formula & functional & valence band discontinuity ΔE_v (positive if higher in the film) [eV] & conduction band discontinuity ΔE_c (positive if higher in the film) [eV] \\
\hline
trigonal La2O3(0001) deposited on hexagonal YSF(0001) & r2SCAN+rVV10 with HSE06 band edges & -0.37 & 1.37 \\
R-3m RbLuSe2(10-11) on Pmc21 ScAlN2(010) [wurtzite (10-10)] & r2SCAN+rVV10 with HSE06 band edges & -1.19 & -2.74 \\